{"compound": "FrK₂NbO₄", "space_group": "I4̄2m", "system": "sheared by +3% between the [110] and [001] axes", "method": "HSE06 hybrid DFT", "mean NN distance [Å]": 2.217, "smallest first-neighbour distance of niobium [Å]": 1.844, "longest Nb–X distance (X = first-shell neighbor) [Å]": 1.851}